DFT results

Task: estimate the HSE06 at r²SCAN's lattice result for a defect pair of F in an interstitial position and Be replacing Si (F_{i}–Be_{Si}) in 4H-SiC (P6_3mc) (4H polytype, charge -1, C1 symmetry).
Answer: length of the defect's F-C bond 1.425 Å and length of the defect's Be-F bond 1.538 Å